Computed values

formula  symmetry  method  result
intermetallic Y2AgSn  #225  DFT-r2SCAN  formation energy -0.6 eV per atom
zinc-blende BeTe  -  AFQMC  volume 22 Å³ per atom
lanthanum cobalt rhodium silicide (La2CoRhSi6)  #38  r2SCAN+rVV10  formation energy -0.8 eV per atom
titanium vanadium bromide (TiVBr6)  #162  HISS  net magnetic moment 0.0 μB per atom